With GGA-PBEsol, we obtain for CaLiSb2 (space group I4/mmm) (on the lattice of CaMgSb2) a DOS within ~0.2 eV of E_F of 0.644 states/eV per atom. Calculations on NbSn2S5Se (space group P3m1) (-0.75% uniaxial strain along [11-20]) with rev-vdW-DF2 yield a DOS within ~0.2 eV of E_F of 0.275 states/eV per atom, a strain energy E_s of 0.495 meV atom⁻¹ and a σ_uniaxial (tensile > 0) of -0.924 GPa. Calculations on tetragonal SnGaYSi (space group #123) ((110) biaxial strain, ε = +3%) with SG4 yield a DOS within ~0.2 eV of E_F of 0.422 states/eV per atom, a strain energy E_s of 15.75 meV atom⁻¹ and a half-trace of the in-plane stress tensor (compression negative) of 4.184 GPa. Calculations on tetragonal HfPd2Ge2 (space group #139) with MS0 yield a DOS within ~0.2 eV of E_F of 0.451 states/eV per atom. Calculations on tetragonal SnPt8 (space group #139) with r²SCAN yield a DOS within ~0.2 eV of E_F of 0.960 states/eV per atom. With DFT-LDA, we obtain for tetragonal SnPd5Te2 (space group #139) a DOS within ~0.2 eV of E_F of 0.374 states/eV per atom. Calculations on tetragonal AlMo2Ti3 (space group #123) (at p = 8 GPa) with r2SCAN+SOC yield a DOS within ~0.2 eV of E_F of 0.946 states/eV per atom. Calculations on tetragonal CuMo2Al3 (space group #123) ((001) biaxial strain, ε = -2%) with GGA-PBEsol yield a DOS within ~0.2 eV of E_F of 0.614 states/eV per atom and a half-trace of the in-plane stress tensor (compression negative) of -4.261 GPa.